Computed values

Task: estimate the DFT (r2SCAN) result for V_O–N complex near the a-SiO2/a-InGaZnO4 interface (in the amorphous InGaZnO4, 0.8 Å away from interface 1) (remark: one site in one model; a lower structure may be missing; includes a wider rearrangement of the stack; an unsure charge correction; not checked against measurements).
Answer: energy required to remove the N atom to a free atom, with the Fermi level at the VBM of amorphous InGaZnO4 7.46 eV and E_bind of N (isolated-atom reference, positive = stable against loss of the atom), EF at mid-gap of amorphous InGaZnO4 5.19 eV